Simulation summary

MnLaB<sub>4</sub> [Pbam] by r²SCAN => shear modulus 137 GPa, Young's modulus 318 GPa, Poisson ratio 0.16, density 5.96 g/cm³, hydrostatic bulk modulus 154 GPa, universal anisotropy index 0.29
InMnMgCl<sub>5</sub> [C2/c] by r2SCAN+U+rVV10 => energy above hull 63 meV/atom, density 2.96 g/cm³